Computed values

Formula, Space group, Case, Theory, Nearest-neighbor Au-P distance (charge state +1) [Å], Nearest-neighbor Au-Al distance (charge state 0) [Å], Nearest-neighbor Au-Al distance (charge state -1) [Å]
zinc-blende AlP, "F4̄3m, cubic", Auᵢ defect, DFT-HSE06, 2.40, 2.44, 2.42